In4Te2SeS (space group P3m1) (+1% uniaxial strain along [11-20]) was studied in PBE+D3(BJ), where its energy relative to the unstrained cell equals 0.362 meV/atom and its uniaxial stress, positive in tension equals 0.460 GPa.
Within PBE, NaSn3 (space group Pm-3m) (+1.2% uniaxial strain along [001]) is found to have a density of states within about 0.2 eV of the Fermi level of 0.434 states/eV per atom.
A freestanding sheet of Hf2ZrS6 was studied in PBEsol, where its lattice constant a equals 3.610 Å, its lattice constant b equals 18.75 Å, its mean distance to the nearest neighbour equals 2.533 Å and its height between the outermost atoms equals 2.902 Å.
Sc2OSeTe (space group Cm) was studied in PBEsol, where its calculated band gap equals 0.00 eV.
Within SCAN, Mn2Pd (space group P-3m1) (remark: doubtful) is found to have a density of states within about 0.2 eV of the Fermi level of 1.090 states/eV per atom and a mean Fermi velocity of 3.269 10⁵ m/s.
Within PBE, CaMn4Al8 (space group I4/mmm) is found to have a volume of 15.3 Å³ per atom.
Within PET-OMat-S (machine-learned potential), AgPd2Au (space group Cmmm) (remark: without LO-TO splitting) is found to have a highest zone-center phonon frequency of 183 cm⁻¹.
HfVTi2O8 (space group Cmm2) (-0.5% biaxial strain in the (100) plane) was studied in optB86b-vdW (remark: doubtful), where its spin polarisation near the Fermi level equals 91.56 %.